{"compound": "La2(CN2)3", "space_group": "C2/c", "method": "DFT-r2SCAN", "minimal coincident interface area (MCIA) with Si(111) at 2% tolerance [Å²]": 154, "in-plane strain for the best simple epitaxial match to the silicon (111) substrate [%]": 23.8}
{"compound": "Hf3SnO8", "space_group": "P2", "method": "DFT-r2SCAN", "minimal coincident interface area (MCIA) with Si(111) at 2% tolerance [Å²]": 180, "in-plane strain for the best simple epitaxial match to the silicon (111) substrate [%]": 7.7}